compound & space group & system & functional & remark & result \\
\hline
Ga2PSb & P3m1 & -1% uniaxial strain along [1-100] & optB88-vdW & - & DOS within ~0.2 eV of E$_{F}$ 0.040 states/eV per atom \\
ordered In$_{0.75}$Ga$_{0.25}$Se$_{0.5}$S$_{0.5}$ & Cm, no. 8 & P = 3 GPa & HSE06+D3(BJ) & - & computed band gap 1.4 eV \\
ordered Mg$_{0.75}$Zn$_{0.25}$O & P3m1, no. 156 & +1% [0001] uniaxial strain & r2SCAN & - & cell volume per atom 12 Å³/atom \\
Nb-Ta compound Nb$_{5}$Ta & C2/m, no. 12 & - & r2SCAN+SOC & - & cell volume per atom 18 Å³/atom \\
InGa$_{5}$Sb$_{5}$As & P3m1, no. 156 & - & PBEsol & - & lowest zone-centre optic mode frequency (negative when imaginary) 26.59 cm-1; average lattice thermal conductivity at 300 K 9.482 W/m-K; phonon thermal conductivity perpendicular to the c-axis at 300 K 10.89 W/m-K; Tr(κ$_{L}$)/3 at 300 K with zero isotopic mass variance 9.603 W/m-K \\
In5GaS8 & I-4 & - & LDA & doubtful: it includes the strain energy of another functional's geometry & E$_{form}$ -0.7 eV per atom \\
tin mercury zinc telluride SnHg$_{2}$Zn$_{2}$Te$_{5}$ & R3m, no. 160 & - & PET-MAD-S 1.6 (machine-learned potential) & - & cell volume per atom 34 Å³/atom \\
dolomite-type SrMgC$_{2}$O$_{6}$ & - & biaxial ε$_{∥}$ = +2%, (0001) plane & r2SCAN & - & cell volume per atom 12 Å³/atom \\
trigonal HfZrTiS6 & P3m1 & - & SevenNet-0 (machine-learned potential) & doubtful: it includes the strain energy of another functional's geometry & E$_{form}$ -1.4 eV per atom \\
TiMo$_{2}$Si$_{2}$C$_{5}$ & P3m1, no. 156 & - & MACE-MPA-0 (machine-learned potential) & - & E$_{form}$ 0.1 eV per atom \\
magnesium aluminum oxide & R3m, no. 160 & - & AM05 & doubtful: it includes the strain energy of another functional's geometry & total-energy difference E − E_Fd$\bar{3}$m 53.33 meV per atom \\
Ti-Rh compound TiRh$_{2}$ & Cmmm, no. 65 & - & r2SCAN & - & D$_{calc}$ 9.868 g cm⁻³; mean nearest-neighbour (NN) spacing 2.638 Å; cell parameter a 3.848 Å; b 11.91 Å; unit cell dimension c 3.724 Å; Ti-site bond length averaged over the 12 nearest neighbours 2.745 Å \\
CdSbO$_{2}$I & P2$_{1}$/m, no. 11 & - & AM05 & - & computed band gap 1.8 eV \\
potassium strontium arsenide KSrAs & F$\bar{4}$3m, no. 216 & - & SevenNet-l3i5 (machine-learned potential) & - & cell volume per atom 37 Å³/atom \\
Cs$_{4}$TlI$_{4}$Cl & I4, no. 79 & -1.6% [100] uniaxial strain & PBEsol & - & lowest zone-centre optic mode frequency (negative when imaginary) 22.03 cm-1 \\
ordered Sc$_{0.5}$Al$_{0.5}$N & R3m, no. 160 & biaxial ε$_{∥}$ = +1%, (0001) plane & BEEF-vdW & - & energy relative to the unstrained structure 2.359 meV per atom; ⟨σ$_{∥}$⟩ (tension positive) 3.046 GPa \\
lithium mercury thallium sulfide LiHg$_{2}$TlS$_{4}$ & I$\bar{4}$2m, no. 121 & - & PBEsol & - & E$_{form}$ -0.4 eV per atom \\
strontium lead oxide SrPbO$_{2}$ & Pmmn, no. 59 & - & r2SCAN+rVV10 & - & E$_{form}$ -2.0 eV per atom \\
Zr6CN5 & R32 & - & PET-OMat-S (machine-learned potential) & - & lowest zone-centre optic mode frequency (negative when imaginary) 127.0 cm-1 \\
zirconium ruthenium boride ZrRu$_{3}$B & Pm$\bar{3}$m, no. 221 & - & HSE03+SOC & - & computed band gap 0.0 eV \\
sodium silver fluoride NaAgF$_{2}$ & P2$_{1}$/m, no. 11 & +2% [100] uniaxial strain & r2SCAN+D3(BJ) & - & cell volume per atom 13 Å³/atom \\
tin selenide Sn$_{3}$Se$_{4}$ & C2/m, no. 12 & - & r2SCAN & - & computed band gap 0.0 eV \\
titanium vanadium carbide Ti$_{7}$VC$_{4}$ & R3m, no. 160 & - & r2SCAN & - & E$_{form}$ -0.8 eV per atom \\
Hf-Ru-Ir-Al compound HfRuIrAl & F$\bar{4}$3m, no. 216 & - & PET-OMat-S (machine-learned potential) & - & E$_{form}$ -0.9 eV per atom \\